Simulation summary

CoVO3 (Cmcm) was studied in MVS, where its largest spin moment on one atom equals 2.698 μB.